Calculated properties

| crystal | symmetry | case | method | remark | result | experimental value |
|---|---|---|---|---|---|---|
| Ga2AlN3 | Imm2 | - | DFT (r2SCAN) | - | lowest optical phonon at the zone centre (negative if imaginary) 180.3 cm⁻¹; mean electronic relative permittivity 5.005; long-wavelength refractive index (mean over directions) 2.237 | - |
| cobalt monosilicide | Fm-3m | - | DFT (r2SCAN) | - | formation energy 0.29 eV per atom | CoSi (P213): formation enthalpy = -100.8 kJ/mol, or -0.5224 eV/atom (298 K) |
| TiWCoAl5 | P4/mmm | - | RPBE | - | volume 15.0 Å³ per atom | - |
| wurtzite aluminium phosphide | P6_3mc | - | MACE-MPA-0 (machine-learned potential) | - | shear modulus (Hill average) 43.04 GPa; Young's modulus (Hill average) 111.7 GPa; energy relative to the zinc blende structure 6.80 meV/atom; Poisson's ratio (Hill average) 0.297; Vickers hardness (empirical estimate) 6.500 GPa; longitudinal speed of sound in a polycrystal 8.032 km/s | AlP (zincblende, F-43m): Knoop hardness = 500 kgf/mm² (300 K) |
| CsAgF2 | P4/mmm | - | DFT-PBE | without LO-TO splitting | highest zone-center phonon 257 cm⁻¹ | - |
| CdGe2SiS5 | Cm | - | DFT-PBE | - | volume 20.8 Å³ per atom | - |
| Pb2SSe | P4/mmm | - | MACE-MPA-0 (machine-learned potential) | without LO-TO splitting | highest zone-center phonon 91 cm⁻¹ | - |
| TaVN2 | Imm2 | uniaxial strain ε = -3% along [010] | DFT-PBE | - | lattice constant a 2.892 Å; lattice constant b 10.80 Å; lattice constant c 4.967 Å; density 11.13 g/cm³; mean distance to the nearest neighbour 2.106 Å; shortest distance from V to its first shell of neighbours 2.106 Å | - |